Calculated properties

## YAlPAs (space group R3m)
r²SCAN+D3(BJ)-ATM results
volume: 26.5 Å³ per atom